{"formula": "GaInS3", "sg": "Cmc21, orthorhombic", "case": "-1.5% biaxial strain parallel to (010)", "xc": "PET-OMat-S+D3(BJ) (machine-learned potential)", "remark": "without LO-TO splitting", "highest Γ-point phonon frequency [cm⁻¹]": 388}
{"formula": "CuNb5", "sg": "Cmmm, orthorhombic", "xc": "r2SCAN", "remark": "without LO-TO splitting", "highest Γ-point phonon frequency [cm⁻¹]": 238}